Pnma MoO3(100) on C2/m AlNbO4(001) / r2SCAN+rVV10 with HSE06 band edges / valence-band edge of MoO3 above that of AlNbO4 -1.64 eV / conduction-band edge of MoO3 above that of AlNbO4 -3.55 eV
lithium mercury antimonide Li4Hg3Sb (#139) / r2SCAN+rVV10 (remark: the crystal is unstable) / −ΔE for reaction with Mg(s) 1.63 eV per Mg atom